In2SeS [P-6m2, No. 187]; SevenNet-l3i5+D3(BJ) (machine-learned potential); volume: 28 A^3/atom